First-principles data

At the PET-OMat-S (machine-learned potential) level, tetragonal MoAu2Cu in P4/mmm shows an elastic constant C44 of 70.53 GPa, a polycrystalline Poisson's ratio ν (Hill average) of 0.371, a polycrystalline longitudinal elastic wave velocity v_l of 3.897 km s⁻¹, an aggregate shear-wave velocity V_S of 1.762 km s⁻¹ and a Debye temperature (elastic) of 236.5 K.
At the HSE level, hexagonal Zr4B2SnGe in P-6m2 (at the lattice parameters of Nb4B2SnGe) shows a calculated E_g of 0.00 eV.
At the PET-MAD-S 1.6+D3(BJ) (machine-learned potential) level, cubic LiTaRuSi in F-43m (remark: without LO-TO splitting) shows a highest phonon wavenumber at q = 0 (without LO–TO splitting) of 458 cm⁻¹.
At the MACE-MPA-0 (machine-learned potential) level, orthorhombic AuCd in Pnma (at the lattice parameters of AuGa) shows a lowest q = 0 optical phonon frequency ν_opt (minus sign if imaginary) of 49.40 cm⁻¹.
At the DFT-LDA level, orthorhombic disilicon dinitride oxide (Si2N2O) in Cmc21 (-1.5% (010) biaxial strain) shows a calculated E_g of 5.23 eV.
At the HSE level, orthorhombic MgZnSSe in Pmm2 shows a calculated E_g of 3.18 eV.
At the GGA-PBEsol level, tetragonal SrCa2LaNi in P4/mmm shows an enthalpy of formation of -0.06 eV/atom.
At the GGA-PBEsol level, orthorhombic Ag2SiS3 in Cmc21 shows a directionally averaged hole effective mass (harmonic mean) of 0.747 m_0, a Hill-averaged shear modulus G_H of 17.54 GPa, an aggregate Young's modulus Y (VRH) of 48.25 GPa, a polycrystalline Poisson's ratio ν (Hill average) of 0.375 and a polycrystalline longitudinal elastic wave velocity v_l of 4.377 km s⁻¹.